formula  space group  case  method  remark  result
SnGeSi  P3m1  As-on-Ge substitution (site 4 of 4), As doping level: 8.33%  PBEsol  -  a 4.152 Å; unit-cell parameter c 20.50 Å; ⟨dNN⟩ (dopant site, 4-fold coordination) 2.527 Å; volumetric strain based on volume per atom 0.247 %
HgGeSe2  Pmn21  -  LAK  -  calculated Eg (direct) 0.844 eV
Sn₈AuPd(010)  C222  11.5 Å thick film  r2SCAN  -  surface energy γ 0.40 J/m²
SiC  Cm  Sb-on-Si substitution (site 3 of 4), sublattice concentration 1/16  r2SCAN  doubtful  energy of substitution 4.26 eV